DFT results

Boltzmann equation in r2SCAN, with V's mass set to 24.3 run on Mg₂VO₃ (No. 139), temperature: 300, mass of: V, mass: 24.3 (remark: without scattering by spins) finished: κL along b at room temperature (r2SCAN, phonon BTE, modified mass for one element) = 38.96 W/(m K), r²SCAN Boltzmann transport lattice thermal conductivity κ_lat along c at room temperature with an artificial mass for one element = 24.82 W/(m K)